{"formula": "mercury indium sulfide (Hg5In2S8)", "sg": "I-4m2", "xc": "r²SCAN+rVV10", "density [g/cm^3]": 6.51, "energy above the convex hull of competing phases [meV atom⁻¹]": 52, "cohesive energy per atom [eV atom⁻¹]": 2.62}
{"formula": "Pd-Be-Al compound Pd3BeAl2", "sg": "Cmmm", "xc": "PBEsol", "density [g/cm^3]": 8.06, "D(E_F) [per eV per atom]": 0.37}
{"formula": "Co-Ru compound Co3Ru", "sg": "P63/mmc", "xc": "r2SCAN", "density [g/cm^3]": 9.92, "cohesive energy per atom [eV atom⁻¹]": 4.95, "D(E_F) [per eV per atom]": 1.076}
{"formula": "Co-Al compound Co7Al11", "sg": "R-3m", "xc": "r2SCAN", "density [g/cm^3]": 4.80, "energy above the convex hull of competing phases [meV atom⁻¹]": 154, "cohesive energy per atom [eV atom⁻¹]": 4.35, "D(E_F) [per eV per atom]": 0.64}
{"formula": "BAs3N", "sg": "P-3", "xc": "r2SCAN", "density [g/cm^3]": 4.54, "energy above the convex hull of competing phases [meV atom⁻¹]": 18, "cohesive energy per atom [eV atom⁻¹]": 4.45, "D(E_F) [per eV per atom]": 0.06}
{"formula": "rubidium potassium scandium telluride (RbK2Sc9Te12)", "sg": "P-31m", "xc": "r²SCAN+rVV10", "density [g/cm^3]": 4.99, "energy above the convex hull of competing phases [meV atom⁻¹]": 5, "cohesive energy per atom [eV atom⁻¹]": 4.36, "D(E_F) [per eV per atom]": 0.39}
{"formula": "Li-Ba-Sn compound LiBa2Sn", "sg": "Pnma", "xc": "r2SCAN", "density [g/cm^3]": 4.44, "energy above the convex hull of competing phases [meV atom⁻¹]": 70, "cohesive energy per atom [eV atom⁻¹]": 2.73, "D(E_F) [per eV per atom]": 0.13}
{"formula": "Al3NbO12P2", "sg": "P-1", "xc": "r2SCAN", "density [g/cm^3]": 3.48, "energy above the convex hull of competing phases [meV atom⁻¹]": 52, "cohesive energy per atom [eV atom⁻¹]": 6.11}
{"formula": "hafnium niobium oxide (HfNbO4)", "sg": "C2/c", "xc": "r2SCAN", "density [g/cm^3]": 8.34, "energy above the convex hull of competing phases [meV atom⁻¹]": 91, "cohesive energy per atom [eV atom⁻¹]": 7.24}
{"formula": "scandium iron boride (ScFe4B)", "sg": "P6/mmm", "xc": "r2SCAN", "density [g/cm^3]": 6.26, "energy above the convex hull of competing phases [meV atom⁻¹]": 87, "cohesive energy per atom [eV atom⁻¹]": 4.99, "D(E_F) [per eV per atom]": 0.38}
{"formula": "Na2Th8C5N18", "sg": "R-3m", "xc": "r2SCAN", "density [g/cm^3]": 6.89}
{"formula": "YLa4ON4", "sg": "Cm", "xc": "r²SCAN+rVV10", "density [g/cm^3]": 6.86, "energy above the convex hull of competing phases [meV atom⁻¹]": 30, "cohesive energy per atom [eV atom⁻¹]": 6.34, "D(E_F) [per eV per atom]": 0.18}
{"formula": "Zr-Ga-Al compound ZrGa2Al", "sg": "P4/mmm", "xc": "r2SCAN", "density [g/cm^3]": 6.29, "cohesive energy per atom [eV atom⁻¹]": 4.22, "D(E_F) [per eV per atom]": 0.402}
{"formula": "α-Al2BaGe2", "xc": "r²SCAN+rVV10", "density [g/cm^3]": 4.69, "energy above the convex hull of competing phases [meV atom⁻¹]": -120, "cohesive energy per atom [eV atom⁻¹]": 4.07, "D(E_F) [per eV per atom]": 0.06}
{"formula": "Sn4SF6", "sg": "R3", "xc": "r²SCAN+rVV10", "density [g/cm^3]": 4.98, "energy above the convex hull of competing phases [meV atom⁻¹]": 58, "cohesive energy per atom [eV atom⁻¹]": 4.06}
{"formula": "ZrHfSi2Se2", "sg": "P4mm", "xc": "r2SCAN", "density [g/cm^3]": 7.18, "cohesive energy per atom [eV atom⁻¹]": 5.56, "D(E_F) [per eV per atom]": 0.081}